First-principles data

Formula	Symmetry	System	Theory	Remark	Specific surface energy [J m⁻²]
IrCu2Al3	Cmmm	(010) surface, 18.8 Å film	optB88-vdW	doubtful: it includes the strain energy of another functional's geometry	1.30
m-HfO2 (001)	-	slab thickness = 7.8 Å	DFT-PBE	-	1.35